First-principles data

tetragonal SnGa6 [P4/nbm, no. 125] by r2SCAN meta-GGA → formation energy per atom 0.12 eV/atom
Th3CmO8 [R-3m] by r2SCAN meta-GGA → ε_2 at 0.5 eV excluding the intraband (Drude) term 0.49, ε_2 at 0.75 eV excluding the intraband (Drude) term 0.24, ε_2 at 1 eV excluding the intraband (Drude) term 0.52, ε_2 at 1.25 eV excluding the intraband (Drude) term 0.76, ε_2 at 1.5 eV excluding the intraband (Drude) term 1.2, ε_2 at 2 eV excluding the intraband (Drude) term 1.1